Relaxed structures from a DFT study of an ordered monolayer of the carboxylic acid C13H10O2 (R-COOH → RCOO* + ½ H2, R = biphenyl-4-yl) on bare Mo(110)

They can include metastable forms, forms that only their symmetry keeps from distorting, and reference structures, such as a clean host or a free molecule. Many lattices were held, and may come from another functional. Learned potentials proposed many of the starting structures, and made any amorphous part.

A slab (26 C, 18 H, 24 Mo and 4 O atoms), relaxed in rev-vdW-DF2 with the first 12 atoms held:
72
Lattice="0 7.7012 0 -5.4456 0 0 0 0 36" pbc="T T F"
Mo -4.538 1.284 1
Mo -1.815 1.284 1
Mo -2.723 3.851 1
Mo 0 3.851 1
Mo -3.63 6.418 1
Mo -0.908 6.418 1
Mo -2.723 0 3.223
Mo 0 0 3.223
Mo -3.63 2.567 3.223
Mo -0.908 2.567 3.223
Mo -4.538 5.134 3.223
Mo -1.815 5.134 3.223
Mo -4.53 1.266 5.437
Mo -0.912 6.429 5.4
Mo -1.831 1.288 5.484
Mo -5.437 3.854 5.47
Mo -2.732 3.859 5.483
Mo -3.627 6.422 5.483
Mo -2.713 0.029 7.638
Mo -0.827 2.539 7.555
Mo -4.61 5.146 7.63
Mo -0.073 7.674 7.632
Mo -3.736 2.565 7.746
Mo -1.797 5.14 7.671
O -1.875 3.523 9.116
O -4.082 4.093 9.377
O -3.265 0.999 9.512
C -2.758 4.516 9.592
O -5.306 0.06 9.722
C -4.347 0.746 10.215
C -2.466 4.984 10.967
H -0.489 4.101 11.093
H -4.378 5.968 11.17
C -4.461 1.236 11.583
H -2.532 2.207 11.611
C -1.267 4.656 11.626
C -3.445 5.701 11.67
H -0.99 0.385 11.831
C -3.417 1.947 12.193
C -0.181 0.939 12.314
C -1.09 4.984 12.972
C -3.258 6.027 13.008
C -3.507 2.288 13.538
H -0.174 4.667 13.478
H -4.035 6.588 13.535
C -0.27 1.306 13.648
C -2.094 5.648 13.698
H -2.69 2.839 14.009
H -1.161 1.044 14.221
C -4.64 1.942 14.295
H -0.042 6.823 15.114
C -1.993 5.891 15.158
H -3.912 4.978 15.574
H -1.145 3.212 15.733
C -0.876 6.51 15.744
C -4.685 2.18 15.754
C -3.047 5.494 16
H -2.801 1.174 16.124
C -0.331 2.828 16.354
C -3.641 1.714 16.571
C -0.834 6.768 17.115
C -2.991 5.717 17.376
H -5.417 7.29 17.536
C -0.372 3.018 17.735
C -1.89 6.369 17.937
C -3.694 1.886 17.954
H -3.815 5.374 18.007
H -1.22 3.545 18.176
C -4.779 2.543 18.54
H -2.882 1.497 18.573
H -1.851 6.56 19.012
H -4.816 2.684 19.623

A slab (13 C, 9 H, 16 Mo and 2 O atoms), relaxed in rev-vdW-DF2 with the first 8 atoms held:
40
Lattice="-5.4456 0 0 -0.9076 -5.1342 0 0 0 36" pbc="T T F"
Mo -5.446 -3.851 1
Mo -2.723 -3.851 1
Mo -3.63 -1.284 1
Mo -0.908 -1.284 1
Mo -4.538 -2.567 3.223
Mo -1.815 -2.567 3.223
Mo -2.723 0 3.223
Mo 0 0 3.223
Mo -0.899 -1.284 5.423
Mo -5.468 -3.841 5.478
Mo -2.73 -3.84 5.483
Mo -3.621 -1.27 5.455
Mo -4.652 -2.57 7.638
Mo -2.681 -0.098 7.577
Mo -1.904 -2.533 7.668
Mo -0.072 -0.018 7.685
O -4.841 -4.285 9.093
O -1.582 -3.72 9.382
C -5.727 -3.251 9.494
H -1.67 -1.233 10.633
C -5.337 -2.471 10.682
H -3.455 -3.494 10.994
C -0.717 -1.425 11.135
C -4.115 -2.693 11.336
C -0.326 -0.625 12.2
C -3.738 -1.886 12.404
H -1.914 -4.968 12.524
H -2.778 -2.089 12.881
C -4.542 -0.826 12.863
H -1.105 -3.584 13.691
C -5.027 -5.102 13.994
C -5.706 -3.907 14.304
H -2.47 -1.237 14.617
C -3.014 -0.309 14.8
C -5.303 -3.097 15.363
H -0.395 -2.166 15.566
C -3.509 -4.627 15.852
C -4.198 -3.447 16.142
H -2.639 -4.914 16.448
H -3.874 -2.801 16.961
